{"compound": "MgHfN2", "space_group": "No. 156", "system": "-1.5% biaxial strain in the (11-20) plane", "method": "HSE06", "V/N [Å3/atom]": 12.1}
{"compound": "PbZnSe2", "space_group": "No. 122", "method": "PBEsol0", "V/N [Å3/atom]": 25.7}